Simulation summary

1. wurtzite cadmium monosulfide, point defect Ag_Cd: DD-RSH-CAM (remark: a charge may not be stable; a lower state may be missing; a further charge may be stable; this method missed its lab check) upper limit of the stable charge-state range 1 e, lowest stable charge state q -1 e
2. 4H-carborundum, point defect K_C, at the 2b Wyckoff position with 4 Si nearest neighbours, average distance 1.88 Å: HSE06 (remark: a lower state may be missing) upper limit of the stable charge-state range 5 e
3. HfO2 in P42/nmc, H on O's site: HSE06 (remark: the carriers may be the host's own; a further charge may be stable; this method missed its lab check) upper limit of the stable charge-state range 3 e, lowest stable charge state q 1 e
4. molybdenite (moly disulfide) in P6₃/mmc, No. 194, point defect N_S: HSE06 (remark: not checked against measurements) upper limit of the stable charge-state range 0.00 e, lowest stable charge state q -1 e
5. monoclinic zirconium(IV) oxide in P2₁/c, No. 14, point defect Mgᵢ: r²SCAN with HSE06 band edges (remark: a lower state may be missing; a further charge may be stable) upper limit of the stable charge-state range 2 e, lowest stable charge state q 0.00 e
6. zinc-blende GeSi in F-43m, Fe on Ge's site: r²SCAN with HSE06 band edges (remark: a further charge may be stable; this method missed its lab check) upper limit of the stable charge-state range 0.00 e